First-principles data

[HSE12] triclinic FeCo3Pd [P-1, triclinic], ordered P-1 structure with 75% unlike-atom pairs (remark: doubtful: it includes the strain energy of another functional's geometry): E − E(Cm ordering) = 20.80 meV atom⁻¹
[PET-OMat-S (machine-learned potential)] tetragonal BaLaFe2O6 [P4/mmm, tetragonal]: B0 = 143 GPa
[DFT-PBEsol] tetragonal PuIn3 [P4/mmm, tetragonal], +0.8% biaxial strain parallel to (001) (remark: not the ground state): cell volume per atom = 24.2 Å³ per atom
[r²SCAN+rVV10] tetragonal Pt8Cu [I4/mmm, tetragonal]: DOS within ~0.2 eV of EF = 1.118 states/eV per atom
[DFT-r2SCAN] SrSiF6 [R-3] (remark: doubtful): hole eff. mass (directional harmonic avg.) = 8.121 mₑ
[vdW-DF2] tetragonal LaW2Si2C [P4/mmm, tetragonal]: DOS within ~0.2 eV of EF = 0.461 states/eV per atom
[DFT-PBEsol] SnSi5C6 [R3]: cell volume per atom = 11.2 Å³ per atom
[CAM-B3LYP] LiNbO3-type ZnTiO3 [R3c, rhombohedral]: computed band-gap energy = 7.73 eV [experiment: ZnTiO3 (R-3): band gap 3.06 eV]
[DFT-PBEsol] rhombohedral RbLi2AsCl6 [R-3, rhombohedral]: cell volume per atom = 26.8 Å³ per atom
[DFT-PBEsol] cubic Ti3NbAl12 [Im-3m, cubic]: cell volume per atom = 15.5 Å³ per atom
[WC] Lu2IrCo [P4/mmm], on the lattice of Sc2IrCo: DOS within ~0.2 eV of EF = 0.416 states/eV per atom, average electron speed at the Fermi level = 4.816 10⁵ m/s
[MACE-MPA-0+D3(BJ) (machine-learned potential)] AlSbSSe3 [P1] (remark: doubtful: it relaxed to a cell whose proportions differ from the given one's by over 8%): B0 = 23 GPa